Task: estimate the r²SCAN result for a neutral Ag-on-Au antisite (site 2 of 2) in tetragonal Mg2Sc2Au2AgZn [#115] (32 atoms per supercell, pure elements as reference).
Answer: defect formation energy 1.1 eV